We ran DFT-PBE on AlBiSc$_{2}$O$_{6}$ (space group R-3) and found that its electron band mass is 1.67 m0. We ran mBJ on SnSc$_{2}$PbO$_{6}$ (space group R3) and found that its electron band mass is 0.94 m0.